Simulation summary

Calculations on Tl3F5 in Pnma (gap: G0W0, wavelength: 589, thickness: 500) with G₀W₀@r²SCAN yield a calculated band gap by G0W0 to which the spectrum is moved of 4.69 eV.